Calculations on a surface Hf atom (bonded to 4 O and 2 F, and to O of the adsorbate; 1.0 Å below the adsorbate-free surface's top heavy atom; one of 2 alike) beside reacted Si(OEt)4 (split into C6H15O3Si (on Hf and O) and C2H5O (on Hf)) on fluorinated monoclinic HfO2(001), with 7.6 bridging F per nm² (coverage 0.95 per nm²) with r²SCAN ΔSCF on r²SCAN+rVV10 geometries (remark: its lab check passed, but had no case like this; one of several forms of this termination; the surface is metastable, as it has a lower form; other products may be lower; less sure for a transition metal in a compound) yield a core-level Hf 4f7/2 binding-energy shift (relative to the substrate's own line) of 0.21 eV, an initial-state part of the Hf 4f7/2 shift (relative to the substrate's own line) of -0.02 eV and a final-state (screening) part of the Hf 4f7/2 shift (relative to the substrate's own line) of 0.23 eV. Calculations on the band of the O-H stretch of weakly hydrogen-bonded OH bonded to Si (one mode per cell) at the reacting site after the step O-H* + Si(nPr)(OMe)3 → O-Si(OMe)3* + C3H8 on α-cristobalite SiO2(101) with 4.9 single silanols per nm² (1.6 nm² cell) with r²SCAN+rVV10 (remark: such values missed their lab check in r2SCAN+rVV10; the product may have lower forms) yield a harmonic wavenumber of 3725 cm-1 and a harmonic wavenumber with D in place of H of 2713 cm-1. With HSE06 hybrid DFT, we obtain for the point defect Cr_Zr in monoclinic zirconia (charge -1, spin 3/2, about C1 symmetry, nucleus: O with 1 Cr at 2.05 Å and 2 Zr at 2.06 to 2.14 Å, 2.05 Å from the atom with the most spin) a net p spin on the atom (in its PAW sphere) of -0.009 electrons. With harmonic transition-state theory on r²SCAN+rVV10//rev-vdW-DF2, we obtain for the reaction (MeCp)* → cyclo[C(CH3)CHCCHCH]* + H* on Al-terminated D023-ZrAl3(110) (remark: the same calculation in rev-vdW-DF2 missed its lab check on barriers) a log10 of the forward rate constant in s⁻¹ (200 °C) of 0.6, a log10 of the forward rate constant in s⁻¹ (300 °C) of 2.7, a log10 of the forward rate constant in s⁻¹ (400 °C) of 4.2 and a log10 of the backward rate constant in s⁻¹ (300 °C, per site at unit coverages) of 4.5. Calculations on a Ga atom (neighbours O at 1.85, 1.93, 2.02 and 2.14 Å; H at 1.60 Å; nearest metal Zn at 2.77 Å; 1.6 Å from the defect) at an O vacancy with one H 3.7 Å away (charge -1; as H on metal; the missing O was bonded to 1 Ga and 3 Zn; the metals nearest to the vacant site are Ga at 1.3 Å, Ga at 1.7 Å, Zn at 2.3 Å, Zn at 3.3 Å and Zn at 3.4 Å) in a-InGaZnO (In:Ga:Zn = 1:3:6) with LAK on r²SCAN geometries (remark: such values missed their lab check; a learned potential made the glass; metals trap two of the electrons, and in HSE06 such forms are almost never as stable as charge +1; the sign means little, as η is near 1) yield a quadrupole coupling C_Q of ⁷¹Ga of -22.9 MHz and a field-gradient asymmetry η of 1. Calculations on interstitial H near the interface of pseudomorphic In0.5Ga0.5As on InP(001) (1.1 Å into the InP from interface 1, bonded to 1 P at charge +1, bonded to 2 In at charge -1, Fermi level at the VBM of In0.5Ga0.5As, against H2 molecules) with HSE06 hybrid DFT (remark: one site in one model; not checked against measurements) yield a formation energy (charge 0) of 1.66 eV and a formation energy (charge -1) of 2.16 eV. With r²SCAN+rVV10//rev-vdW-DF2, we obtain for adsorbed Co(Me-amd) → adsorbed Co + adsorbed Me-amd on an Co(0001) slab (Me-amd: N,N'-dimethylacetamidinate) (remark: this method puts whole depositions too far uphill) a reaction energy (each species adsorbed separately) of -0.04 eV. Calculations on an Al atom (bonded to 3 C, and to N of the surface) of intact adsorbed AlEt3 on Si(100)(2×1) with 0.5 ML NH₂ and 0.5 ML H paired on each dimer, with NH₂ confined to one side of the row (adsorbed at a surface density of 0.85 × 10¹⁴ per cm²) with r²SCAN ΔSCF on r²SCAN+rVV10 geometries (remark: not checked against measurements) yield a core-level Al 2p3/2 binding-energy shift (relative to Al bonded to 3 C in gaseous AlEt3) of -2.86 eV, an initial-state part of the Al 2p3/2 shift (relative to Al bonded to 3 C in gaseous AlEt3) of -1.42 eV and a final-state (screening) part of the Al 2p3/2 shift (relative to Al bonded to 3 C in gaseous AlEt3) of -1.44 eV.